An O atom (bonded to 1 In and 2 Ga at 1.84 to 2.12 Å) in amorphous InGaZnO4 cooled from the melt at 270 K/ps (defect-free quenched configuration #3) was studied in LAK on r2SCAN geometries (remark: such values missed their lab check; a learned potential made the glass), where its ¹⁷O quadrupole coupling constant (C_Q) equals 4.69 MHz.